Computed values

Boltzmann equation in r2SCAN+U gives CuGd3O6 (space group P-1) (temperature: 300, grain: 20) (remark: without scattering by spins) a r2SCAN+U BTE lattice thermal conductivity κ_lat at 300 K, averaged over x, y and z of 3.63 W/mK, a lowest directional κL at 300 K (r2SCAN+U, phonon BTE) of 3.13 W/mK, a r2SCAN+U Boltzmann-transport phonon thermal conductivity anisotropy factor (highest/lowest direction) at T = 300 K of 1.31 and an orientationally averaged lattice contribution to the thermal conductivity for a crystallite size of 20 nm at 300 K (DFT+U, r2SCAN functional) of 2.01 W/mK.

Boltzmann equation in r2SCAN+U gives Cu5O10As2 (space group P-1) (temperature: 300) (remark: without scattering by spins) a r2SCAN+U BTE lattice thermal conductivity κ_lat at 300 K, averaged over x, y and z of 1.93 W/mK, a lowest directional κL at 300 K (r2SCAN+U, phonon BTE) of 1.27 W/mK and a r2SCAN+U Boltzmann-transport phonon thermal conductivity anisotropy factor (highest/lowest direction) at T = 300 K of 2.28.

Boltzmann equation in r2SCAN+U predicts that CrBiO4F (space group P21/c) (temperature: 300) has a r2SCAN+U BTE lattice thermal conductivity κ_lat at 300 K, averaged over x, y and z of 0.95 W/mK, a smallest principal value of the r2SCAN+U lattice thermal conductivity tensor at 300 K of 0.81 W/mK, a κL,max/κL,min (r2SCAN+U, 300 K) of 1.41, a mean fractional phonon linewidth ⟨Γ/ω⟩ at T = 300 K from r²SCAN+U of 6.7 % and a relative contribution of phonon coherences to the lattice thermal conductivity at 300 K (BTE, r2SCAN+U) of 44.00 %.

Boltzmann equation in r2SCAN+U+rVV10 gives V3Si2O8 (space group Cmce) (remark: without scattering by spins) a r2SCAN+U BTE lattice thermal conductivity κ_lat at 300 K, averaged over x, y and z of 13.33 W/mK and an orientationally averaged lattice contribution to the thermal conductivity for a crystallite size of 20 nm at 300 K (vdW-corrected r2SCAN+U) of 4.29 W/mK.

Boltzmann equation in r2SCAN+U+rVV10 gives PbCuAsO4 (space group P2/c) (temperature: 300) a r2SCAN+U BTE lattice thermal conductivity κ_lat at 300 K, averaged over x, y and z of 1.87 W/mK, a lowest directional κL at 300 K (r2SCAN+U, phonon BTE) of 1.54 W/mK, a r2SCAN+U Boltzmann-transport phonon thermal conductivity anisotropy factor (highest/lowest direction) at T = 300 K of 1.53, a mean fractional linewidth ⟨Γ/ω⟩ at T = 300 K from the r2SCAN+U phonon Boltzmann equation of 3.27 % and a relative contribution of phonon coherences to the lattice thermal conductivity at 300 K (BTE, r2SCAN+U) of 10.95 %.

Boltzmann equation in r2SCAN+U predicts that K2Ni3Ge5O14 (space group P-1) (remark: without scattering by spins) has a r2SCAN+U BTE lattice thermal conductivity κ_lat at 300 K, averaged over x, y and z of 1.83 W/mK.

Boltzmann equation in r2SCAN+U predicts that MnMgLa2O6 (space group P21/c) (temperature: 300, grain: 20) (remark: without scattering by spins) has a r2SCAN+U BTE lattice thermal conductivity κ_lat at 300 K, averaged over x, y and z of 3.81 W/mK, a lowest directional κL at 300 K (r2SCAN+U, phonon BTE) of 3.15 W/mK, a r2SCAN+U Boltzmann-transport phonon thermal conductivity anisotropy factor (highest/lowest direction) at T = 300 K of 1.36 and an orientationally averaged lattice contribution to the thermal conductivity for a crystallite size of 20 nm at 300 K (DFT+U, r2SCAN functional) of 2.09 W/mK.

Boltzmann equation in r2SCAN+U predicts that CaCoF6 (space group R-3) (temperature: 300, grain: 20) (remark: without scattering by spins) has a r2SCAN+U BTE lattice thermal conductivity κ_lat at 300 K, averaged over x, y and z of 1.82 W/mK, a lowest directional κL at 300 K (r2SCAN+U, phonon BTE) of 1.55 W/mK, a r2SCAN+U Boltzmann-transport phonon thermal conductivity anisotropy factor (highest/lowest direction) at T = 300 K of 1.52 and a κl,avg (grain size 20 nm, 300 K, BTE/r2SCAN+U) of 1.23 W/mK.

Boltzmann equation in r2SCAN+U gives monoclinic NiNaO2 (temperature: 300, grain: 1) (remark: without scattering by spins) a r2SCAN+U BTE lattice thermal conductivity κ_lat at 300 K, averaged over x, y and z of 17.29 W/mK, a lowest directional κL at 300 K (r2SCAN+U, phonon BTE) of 8.35 W/mK, a r2SCAN+U Boltzmann-transport phonon thermal conductivity anisotropy factor (highest/lowest direction) at T = 300 K of 3.62 and a κl,avg (grain size 1 nm, 300 K, BTE/r2SCAN+U) of 1.68 W/mK.

Boltzmann equation in r2SCAN+U gives MgNi4O8 (space group R-3m) (temperature: 300) (remark: without scattering by spins) a r2SCAN+U BTE lattice thermal conductivity κ_lat at 300 K, averaged over x, y and z of 31.32 W/mK, a smallest principal value of the r2SCAN+U lattice thermal conductivity tensor at 300 K of 15.06 W/mK and a κL,max/κL,min (r2SCAN+U, 300 K) of 2.62.

Boltzmann equation in r2SCAN+U gives brannerite-type V2MgO6 (space group C2/m) (temperature: 300) a r2SCAN+U BTE lattice thermal conductivity κ_lat at 300 K, averaged over x, y and z of 5.42 W/mK, a smallest principal value of the r2SCAN+U lattice thermal conductivity tensor at 300 K of 3.53 W/mK, a κL,max/κL,min (r2SCAN+U, 300 K) of 2.19, a mean fractional phonon linewidth ⟨Γ/ω⟩ at T = 300 K from r²SCAN+U of 3.3 % and a relative contribution of phonon coherences to the lattice thermal conductivity at 300 K (BTE, r2SCAN+U) of 9.99 %.

Boltzmann equation in r2SCAN+U gives Cu3K2Ge4SiO14 (space group P-1) (temperature: 300, grain: 20) (remark: without scattering by spins) a r2SCAN+U BTE lattice thermal conductivity κ_lat at 300 K, averaged over x, y and z of 2.15 W/mK, a lowest directional κL at 300 K (r2SCAN+U, phonon BTE) of 1.18 W/mK, a r2SCAN+U Boltzmann-transport phonon thermal conductivity anisotropy factor (highest/lowest direction) at T = 300 K of 2.47 and an orientationally averaged lattice contribution to the thermal conductivity for a crystallite size of 20 nm at 300 K (DFT+U, r2SCAN functional) of 1.41 W/mK.

Boltzmann equation in r2SCAN+U gives Mo4SrBa3O16 (space group P-4) (temperature: 300) a r2SCAN+U BTE lattice thermal conductivity κ_lat at 300 K, averaged over x, y and z of 2.03 W/mK, a lowest directional κL at 300 K (r2SCAN+U, phonon BTE) of 1.71 W/mK, a r2SCAN+U Boltzmann-transport phonon thermal conductivity anisotropy factor (highest/lowest direction) at T = 300 K of 1.29, a mean fractional linewidth ⟨Γ/ω⟩ at T = 300 K from the r2SCAN+U phonon Boltzmann equation of 2.60 % and a relative contribution of phonon coherences to the lattice thermal conductivity at 300 K (BTE, r2SCAN+U) of 18.00 %.